Calculated properties

formula, symmetry, functional, remark, energy of mixing from GeSe2 and SnSe2 in the Fdd2 structure [meV/atom]
ordered Sn₀.₅Ge₀.₅Se₂, P1, DFT (PBEsol), doubtful: the cell and its end members may not have kept one structure, 3.601
Ge₅Se₁₂Sn, C2, r2SCAN meta-GGA, doubtful: it includes the strain energy of another functional's geometry, -1.839